Simulation summary

| formula | system | method | remark | transition level above valence band of Si0.5Ge0.5 (+1/-1) [eV] |
|---|---|---|---|---|
| interstitial H near the interface of SiO₂ on Si₀.₅Ge₀.₅(001) strained to Si | 4.0 Å inside the Si₀.₅Ge₀.₅ from interface no. 2, bonded to 2 Si for the +1 charge state, to 1 Si for the -1 charge state | TASK | one site in one model; its depth differs with its charge; the same calculation in HSE06 missed its lab check | 0.25 |